Simulation summary

formula; symmetry; system; experiment; method; result
tetragonal B3N2Sb; I-4m2; -; -; PBEsol; DOS near E_F (about ±0.2 eV) 0.207 states/eV per atom
rock-salt ScAs; Fm-3m; at 10 GPa; -; PET-OMAD-S (machine-learned potential); "polycrystalline longitudinal sound velocity 6.154 km s⁻¹; S-wave velocity of the polycrystalline material 3.322 km s⁻¹; Debye temperature from elastic constants 421.3 K"
cubic GaP; -; -; band gap 2.24 eV (sphalerite, 298 K); HSE06@PBE; calculated electronic band gap 2.25 eV
tetragonal Sc2Co; I4/mcm; with the lattice vectors of Ta2Co; -; PBEsol; "DOS near E_F (about ±0.2 eV) 1.216 states/eV per atom; Drude plasma energy ħω_p averaged over directions 3.468 eV; in-plane Drude plasma frequency 3.789 eV; Drude plasma frequency for light polarized along c 2.714 eV; bulk resistivity × MFP, directional mean 11.33 10⁻¹⁶ Ω m²; ρλ perpendicular to the c-axis 9.813 10⁻¹⁶ Ω m²"